Computed values

splitting of adsorbed MoO<sub>2</sub>Cl<sub>2</sub> into adsorbed MoO<sub>2</sub>Cl and one Cl adatom on the Si-terminated (112) face of tetragonal MoSi<sub>2</sub> precovered with chlorine at an areal density of 8.1 atoms/nm², cell cross-section 1.24 nm^2
functional: r2SCAN+rVV10//rev-vdW-DF2
remark: the same calculation in rev-vdW-DF2 missed its lab check on clean surfaces' barriers; the layer has a lower arrangement that the search missed; the surface itself rearranges; the layer rearranges into a higher form than its reference, and a lower one may exist; may include a further rebuilding of the surface; any barrier to entering the layer is left out; no saddle was found on the path
barrier along the proposed path, relative to the gas-phase reactant: -0.81 eV

the reaction Si3H8* → SiH3SiHSiH3* + H* on Ni/Si-terminated NiSi(111) precovered with 6.9 Cl per nm², 1.16 nm² cell
functional: RPBE//rev-vdW-DF2
remark: no saddle was found on the path
barrier along the proposed path, relative to the gas-phase reactant: 1.95 eV